Simulation summary

Crystal; System; Functional; Remark; Result
aqueous [Fe(C5H9NO2)(OH)(H2O)4]²⁺; "octahedral, sextet, ligand bound by 1 carboxyl O, protonated at amine N; ligand, in any protonation state: L-prolinate"; B3LYP-D4/C-PCM with no outer waters; -; highest harmonic wavenumber 3819 cm-1
β-Ga2O3; pair made of a fluorine substitutional on oxygen and a lithium substitutional on gallium, most favourable atomic arrangement for each defect charge; HSE06 hybrid DFT; "the supercell may bias an open shell's anisotropy; not checked against measurements"; "slope of the formation energy with tensile biaxial strain in the (001) plane (charge 0) -54 meV/%; slope of the formation energy with tensile strain under uniaxial stress along [100] (charge 0) -31 meV/%"